Computed values

CeCoNiBi2 (No. 129)
functional: SevenNet-l3i5 (machine-learned potential)
energy of formation: -0.2 eV/atom

Rb2KNbO4 (No. 121)
functional: SevenNet-0+D3(BJ) (machine-learned potential)
energy of formation: -2.2 eV/atom

Hf2NbSnS8 (No. 10)
functional: r²SCAN+D3(BJ)
energy of formation: -1.4 eV/atom

Y3FeIn (Pm-3m)
functional: PET-OMat-S (machine-learned potential)
energy of formation: -0.1 eV/atom

Cu2CdGeTe4 (No. 40)
functional: DFT (PBEsol)
energy of formation: -0.1 eV/atom

Nb2Pd (No. 129)
functional: DFT (r2SCAN)
energy of formation: -0.2 eV/atom

PInO3 (No. 62)
functional: GAM
energy of formation: -1.4 eV/atom

FePt2Mn6 (C2/m)
functional: MACE-MPA-0 (machine-learned potential)
remark: not the ground state
energy of formation: -0.1 eV/atom

CdSnCl6 (No. 148)
functional: hybrid DFT (HSE06)
remark: doubtful: it includes the strain energy of another functional's geometry
energy of formation: -1.0 eV/atom

Mn4Bi3 (No. 12)
functional: PET-OMat-S (machine-learned potential)
energy of formation: 0.3 eV/atom

InGaO3 (No. 15)
functional: SCAN
remark: doubtful: it includes the strain energy of another functional's geometry
energy of formation: -2.0 eV/atom

Cd4BeS5 (No. 160)
functional: DFT (PBEsol)
energy of formation: -0.6 eV/atom